NiTa3S6 (P6322, #182) | r2SCAN | incompressibility 93 GPa
Zr5AlSb2 (I4/mcm, #140) | r2SCAN | incompressibility 117 GPa
Y3Mg3Ir2Pt (P-62m, #189) | r2SCAN | incompressibility 96 GPa
Sr3Al2Ge4 (C2/m, #12) | r2SCAN | incompressibility 47 GPa
C22H24N4NiO8 (P-1, #2) | r2SCAN+rVV10 | incompressibility 22 GPa
CoZn3 (I4/mmm) | r2SCAN | incompressibility 127 GPa
Zr2Pd3Cu (P4mm, #99) | r2SCAN | incompressibility 158 GPa
AuRhSnSe3 (Cmcm, #63) | r2SCAN | incompressibility 73 GPa
MnV5O12 (C2, #5) | r2SCAN+U | incompressibility 64 GPa
PtF5 (C2/c, #15) | r2SCAN+rVV10 | incompressibility 29 GPa
IrGa2Sn (Cmcm, #63) | r2SCAN | incompressibility 126 GPa
EuSi6 (Cmcm, #63) | r2SCAN | incompressibility 84 GPa
SrLa3Ir8 (R3m, #160) | r2SCAN | incompressibility 180 GPa
D019 ZrNi3 (P63/mmc, #194) | r2SCAN | incompressibility 188 GPa
Ho2Zn17 (R-3m, #166) | r2SCAN | incompressibility 97 GPa
BaSrBi4 (Pm) | r2SCAN+rVV10 | incompressibility 33 GPa